Compound; Space group; Case; Theory; Remark; Result
ordered IrNiSi0.5Ge1.5; Pm, No. 6; external pressure of 16 GPa; PBE; doubtful: the k-mesh, or the interpolation on it, may be too coarse; density of states within about 0.2 eV of the Fermi level 0.369 states/eV per atom
LaBr2; -; 2D sheet, +1% in-plane biaxial strain; PBE; -; "density of states within about 0.2 eV of the Fermi level 1.544 states/eV per atom; energy relative to the unstrained cell 1.186 meV/atom; mean in-plane stress, positive in tension 0.359 N/m"
Ga2AlNAs2; P3m1; -; LDA; -; density of states within about 0.2 eV of the Fermi level 0.072 states/eV per atom
NiFe3As4; Pm, No. 6; fixed Fe3NiP4 cell; PBE; -; density of states within about 0.2 eV of the Fermi level 0.376 states/eV per atom
PtSn4-type Sn4Ir; -; -; LAK; doubtful; density of states within about 0.2 eV of the Fermi level 0.395 states/eV per atom
RuHfPb2O6; P4/mmm, No. 123; -; PBE; -; density of states within about 0.2 eV of the Fermi level 0.470 states/eV per atom
Co3Ti3Ge2Si; P-6, No. 174; +1.5% [11-20]/[1-100] shear strain; RPBE; -; density of states within about 0.2 eV of the Fermi level 0.754 states/eV per atom
CoRhFe2; P4/mmm, No. 123; +3.38% [100]/[001] shear strain; r²SCAN; -; "density of states within about 0.2 eV of the Fermi level 0.472 states/eV per atom; mean Fermi velocity 4.206 10⁵ m/s; spin polarisation near the Fermi level -48.31 %; largest spin moment on one atom 3.333 μB"
AlAg; R-3m, No. 166; under biaxial strain of +2.4% in the (0001) plane, other dimensions fixed; PBE; -; "density of states within about 0.2 eV of the Fermi level 0.353 states/eV per atom; mean Fermi velocity 10.23 10⁵ m/s"
NiPt2CoSi4; Pm, No. 6; -; PBEsol; -; density of states within about 0.2 eV of the Fermi level 0.266 states/eV per atom
TaP; P-6m2; -; optB88-vdW; -; "density of states within about 0.2 eV of the Fermi level 0.155 states/eV per atom; mean Fermi velocity 3.954 10⁵ m/s"
Nb2FeNaO6; P4/mmm, No. 123; fixed NaScNb2O6 cell; PBE; -; "density of states within about 0.2 eV of the Fermi level 0.600 states/eV per atom; spin polarisation near the Fermi level -73.39 %; largest spin moment on one atom 3.253 μB"